{"formula": "monoclinic GdMoN3", "sg": "C2/c, monoclinic", "case": "at 600 K", "xc": "DFT (r2SCAN)", "lattice thermal conductivity [W/(m K)]": 2.6, "isotopically pure lattice thermal conductivity [W/(m K)]": 2.6, "lattice thermal conductivity in 100 nm grains [W/(m K)]": 2.1, "lattice thermal diffusivity [mm²/s]": 1.0, "isochoric heat capacity [MJ/(m³ K)]": 2.51, "heat capacity weighted anharmonic linewidth percent of frequency": 4.1}
{"formula": "barite (barium sulfate)", "xc": "DFT (r2SCAN)", "strongest infrared line [cm-1]": 1055, "strongest infrared line's intensity [km/mol]": 853, "total infrared intensity [km/mol]": 3292, "highest polar longitudinal frequency [cm-1]": 1236}
{"formula": "eta-carbide Nb3Cr3C", "case": "at 300 K", "xc": "DFT (r2SCAN)", "cubic forces at classical thermal displacements percent of harmonic": 11, "four phonon percent of heat carrying phonons scattering": 4, "tunnelling percent of conductivity": 2}
{"formula": "defect chalcopyrite zinc gallium telluride", "case": "at 600 K", "xc": "r²SCAN+rVV10", "frequency below which heat is carried in 100 nm grains (50%) [cm-1]": 39, "frequency below which heat is carried in 100 nm grains (90%) [cm-1]": 72}
{"formula": "hexagonal Ru2B3", "sg": "P63/mmc, hexagonal", "xc": "DFT (r2SCAN)", "thermal pressure at 300 K (a) [MPa/K]": 4.2, "thermal pressure at 300 K (b) [MPa/K]": 4.2, "thermal pressure at 300 K (c) [MPa/K]": 5.0}
{"formula": "orthorhombic sodium magnesium fluoride", "sg": "Pnma, orthorhombic", "case": "CB electrons", "xc": "HSE06 + spin-orbit coupling", "Seebeck coefficient at 900 K (doping 1e+18 per cm³) [μV/K]": -558, "Seebeck coefficient at 900 K (doping 1e+19 per cm³) [μV/K]": -361, "Seebeck coefficient at 900 K (doping 1e+20 per cm³) [μV/K]": -175}
{"formula": "BeZnSi2P4", "sg": "I-4", "xc": "DFT (r2SCAN)", "remark": "signs depend on the cell's orientation", "Pockels coefficient (r63) [pm/V]": 1.51, "Pockels coefficient (r41) [pm/V]": 1.48, "Pockels coefficient (r51) [pm/V]": 0.07, "Pockels coefficient (r13) [pm/V]": 0.04}
{"formula": "orthorhombic Ca2MgMoN4", "sg": "Pmn21, orthorhombic", "xc": "DFT (r2SCAN)", "remark": "without LO-TO splitting", "top optical phonon [cm-1]": 883}
{"formula": "Ca3C3Se", "sg": "P-6m2", "xc": "DFT (r2SCAN)", "largest Pockels coefficient [pm/V]": 1.46, "largest n3r [pm/V]": 14.5, "largest n3r over the permittivity along the field [pm/V]": 1.17}
{"formula": "monoclinic Pb4(CO3)Cl6·H2O", "sg": "P21/m, monoclinic", "xc": "r²SCAN and r²SCAN+rVV10", "electronic permittivity": 4.40, "ionic permittivity": 25.8, "refractive index": 2.10, "birefringence": 0.078, "reflectance below the gap": 0.126, "electronic polarisability [Å³ per formula unit]": 40.0}
{"formula": "alpha-quartz-type GaAsO4", "sg": "P3121", "case": "electrons", "xc": "HSE06 + spin-orbit coupling", "Seebeck coefficient at 900 K (doping 1e+18 per cm³) [μV/K]": -528, "Seebeck coefficient at 900 K (doping 1e+19 per cm³) [μV/K]": -331, "Seebeck coefficient at 900 K (doping 1e+20 per cm³) [μV/K]": -151}
{"formula": "rhombohedral KLaO2", "sg": "R-3m, rhombohedral", "case": "at 300 K", "xc": "DFT (r2SCAN)", "lattice thermal conductivity within one 100 nm grain (a) [W/(m K)]": 4.4, "lattice thermal conductivity within one 100 nm grain (b) [W/(m K)]": 4.4, "lattice thermal conductivity within one 100 nm grain (c) [W/(m K)]": 1.6}
{"formula": "tetragonal barium peroxide", "case": "1s core orbital of oxygen", "xc": "hybrid DFT (HSE06)", "binding energy from the valence band top [eV]": 528.96}
{"formula": "rhombohedral perovskite LaCuO3", "xc": "PBEsol+U", "remark": "without LO-TO splitting", "top optical phonon [cm-1]": 569}
{"formula": "tetragonal Sc3MgRu2", "sg": "P4/mmm, tetragonal", "xc": "DFT (r2SCAN)", "highest mode slope [cm-1/GPa]": 4.0, "highest mode Gruneisen parameter": 1.01, "least Gruneisen parameter of modes from 50 cm-1": 0.7, "bulk modulus [GPa]": 80}
{"formula": "Mg2Si2As3P", "sg": "C2", "case": "electrons", "xc": "HSE06 + spin-orbit coupling", "Seebeck coefficient at 600 K (doping 1e+18 per cm³) [μV/K]": -454, "Seebeck coefficient at 600 K (doping 1e+19 per cm³) [μV/K]": -262, "Seebeck coefficient at 600 K (doping 1e+20 per cm³) [μV/K]": -119}
{"formula": "trigonal FeScIrO6", "sg": "P-31c, trigonal", "xc": "r²SCAN+U", "mean on site force constant (Fe) [N/m]": 141, "mean on site force constant (Sc) [N/m]": 227, "mean on site force constant (Ir) [N/m]": 682, "mean on site force constant (O) [N/m]": 211}
{"formula": "tetragonal AgCuGa2Se4", "sg": "I-4, tetragonal", "xc": "r²SCAN + spin-orbit coupling", "remark": "The undoped crystal's own electrons and holes change the coefficient by 10 μV/K or more up to 10¹⁸ per cm³ at 600 K and up to 10¹⁹ at 900 K, and the second set's often at heavier doping and lower temperature too. Those values, of which some even have their sign reversed, hang on the gap, and on giving electrons and holes the same relaxation time. r2SCAN usually makes a gap too narrow. HSE06 gives these bands a gap of 1.28 eV", "undoped Seebeck coefficient (300 K) [μV/K]": -698, "undoped Seebeck coefficient (600 K) [μV/K]": -366, "undoped Seebeck coefficient (900 K) [μV/K]": -247}
{"formula": "dolomite-type SrSn(BO3)2", "sg": "R-3, rhombohedral", "case": "at 300 K", "xc": "DFT (r2SCAN)", "frequency below which heat is carried in 100 nm grains (50%) [cm-1]": 84, "frequency below which heat is carried in 100 nm grains (90%) [cm-1]": 189}
{"formula": "RbLiO", "sg": "Pnma", "xc": "DFT (r2SCAN)", "energy of formation [eV/atom]": -1.52}
{"formula": "Zr6O11", "sg": "Pmm2", "xc": "DFT (r2SCAN)", "static permittivity": 68.4}
{"formula": "orthorhombic silver indium telluride", "sg": "Pna21, orthorhombic", "xc": "r²SCAN + spin-orbit coupling", "remark": "The undoped crystal's own electrons and holes change the coefficient by 10 μV/K or more up to 10¹⁸ per cm³ at 600 K and up to 10¹⁹ at 900 K, and the second set's often at heavier doping and lower temperature too. Those values, of which some even have their sign reversed, hang on the gap, and on giving electrons and holes the same relaxation time. r2SCAN usually makes a gap too narrow. HSE06 gives these bands a gap of 0.85 eV", "undoped Seebeck coefficient with scattering by density of states (300 K) [μV/K]": -807, "undoped Seebeck coefficient with scattering by density of states (600 K) [μV/K]": -399, "undoped Seebeck coefficient with scattering by density of states (900 K) [μV/K]": -263}
{"formula": "trigonal Hf2Se3S", "sg": "P-3m1, trigonal", "xc": "HSE06 + spin-orbit coupling", "undoped Seebeck coefficient (600 K) [μV/K]": 173, "undoped Seebeck coefficient (900 K) [μV/K]": 88}
{"formula": "rhombohedral BiZnO3", "sg": "R3, rhombohedral", "case": "p-type transport", "xc": "HSE06 + spin-orbit coupling", "Seebeck coefficient at 600 K (doping 1e+18 per cm³) [μV/K]": 765, "Seebeck coefficient at 600 K (doping 1e+19 per cm³) [μV/K]": 567, "Seebeck coefficient at 600 K (doping 1e+20 per cm³) [μV/K]": 368, "Seebeck coefficient at 600 K (doping 1e+21 per cm³) [μV/K]": 171}